Simulation summary

1. ordered ZnTe₀.₈S₀.₂ (space group I-4m2, no. 119): r2SCAN+rVV10 density 5.51 g/cm³, energy above competing phases 35 meV/atom, cohesive energy 2.74 eV/atom
2. cubic MnO₄Ti₂: r2SCAN volume 11.2 Å³/atom
3. lithium pertechnetate (LiTcO₄) (space group Fd-3m, no. 227): a learned potential, quasi-harmonic to first order, on a structure that the potential relaxed and DFT didn't mean linear thermal expansion at 300 K by a learned potential 17.3 10⁻⁶/K, mean linear thermal expansion from 300 to 1000 K by a learned potential 19.8 10⁻⁶/K, mean Grüneisen parameter at 300 K by a learned potential 0.93, thermal pressure coefficient at 300 K by a learned potential 2.13 MPa/K, thermal expansion along a at 300 K by a learned potential 17.3 10⁻⁶/K, thermal expansion along b at 300 K by a learned potential 17.3 10⁻⁶/K
4. CeFeSi (space group P4/nmm): r2SCAN density 6.58 g/cm³, energy above competing phases 22 meV/atom, cohesive energy 4.91 eV/atom, states at Fermi level 0.92 per eV per atom
5. O₆Ra₂VW (space group Fm-3m, no. 225): r2SCAN+U largest atomic moment 2.16 μB, magnetisation 0.00 T, lead of parallel spins over the best other order -42 meV per magnetic atom
6. Co₂Si₃Y₂Zn (space group Amm2, no. 38): r2SCAN net moment 0.00 μB/atom
7. lithium difluorophosphate (LiPO₂F₂) (space group Cmcm, no. 63): r2SCAN+rVV10 shear modulus 27 GPa, Young's modulus 67 GPa
8. KO₆V₃ (space group P-1, no. 2): r2SCAN+U volume 14.3 Å³/atom
9. CrO₃V (space group P-1, no. 2): r2SCAN+U volume 10.2 Å³/atom
10. half-Heusler AuLaPb: r2SCAN net moment 0.00 μB/atom
11. Pd6PtAl (space group Fm-3m): PBE energy of formation -0.33 eV/atom
12. BMnO₄ (space group I-4, no. 82): PBE largest atomic moment 1.44 μB, magnetisation 0.31 T, lead of parallel spins over the best other order 0.0 meV per magnetic atom
13. copper manganese arsenide (MnCuAs) (space group Pnma, no. 62): r2SCAN density 7.06 g/cm³, energy above competing phases 49 meV/atom, cohesive energy 3.58 eV/atom
14. Mn₂NaSbTe (space group P4/nmm, no. 129): r2SCAN+rVV10 spin polarisation of a current along its best direction 0.0 %, largest altermagnetic splitting 0.00 eV, mean altermagnetic splitting 0.000 eV, lead of the best altermagnetic order over the best other -0.5 meV per magnetic atom
15. NiScSi₂ (space group Immm, no. 71): r2SCAN volume 14.7 Å³/atom
16. potassium hexachloromanganate(IV) (K₂MnCl₆) (space group Fm-3m, no. 225): r2SCAN magnetisation μ0M in r2SCAN 0.00 T
17. LaLuSe3 (space group Cmcm): r2SCAN+rVV10 volume 26.5 Å³/atom
18. scheelite-type calcium selenate: HSE06 energy of formation -1.69 eV/atom; vs observed: CaSeO4 (phase not stated): formation enthalpy -265.25 kcal/mol, or -1.9171 eV/atom (298 K)
19. Be₃CH₂ (space group P-62m, no. 189): HSE06 calculated least direct gap 2.33 eV
20. BBeCo₃Sc (space group P6/mmm, no. 191), NSP calculation: r2SCAN energy of formation -0.31 eV/atom
21. CoCrLa₂O₆ (space group Fm-3m, no. 225): r2SCAN net moment 0.00 μB/atom
22. Ni₃O₆Pb (space group C2/m, no. 12): r2SCAN+rVV10 density 6.58 g/cm³, cohesive energy 4.58 eV/atom
23. Na5Ni2O7 (space group C2/m): r2SCAN+U (remark: the magnetic order is undecided) largest atomic moment 0.80 μB, magnetisation 0.06 T, size of the spin polarisation at Fermi level 80 %, lead of parallel spins over the best other order 1 meV per magnetic atom
24. thallium cobalt trichloride (TlCoCl₃) (space group P6₃/mmc, no. 194): r2SCAN+U+rVV10 largest atomic moment 2.65 μB, magnetisation 0.00 T, lead of parallel spins over the best other order -13 meV per magnetic atom